{"formula": "Pb2Sb2Te5", "sg": "P-3m1", "xc": "r²SCAN+rVV10", "crystal density [g/cc]": 7.17, "ΔE vs. competing phases [meV/atom]": 10, "atomization energy per atom [eV/atom]": 2.98}
{"formula": "ErCoO3 perovskite", "xc": "r²SCAN", "crystal density [g/cc]": 9.11, "ΔE vs. competing phases [meV/atom]": -19}
{"formula": "KBaMnO4", "sg": "Pnma", "xc": "r²SCAN+U", "crystal density [g/cc]": 4.23, "ΔE vs. competing phases [meV/atom]": -23}
{"formula": "Na2ThSnS4", "sg": "P2/m", "xc": "r²SCAN", "crystal density [g/cc]": 4.43, "ΔE vs. competing phases [meV/atom]": 46, "atomization energy per atom [eV/atom]": 4.41}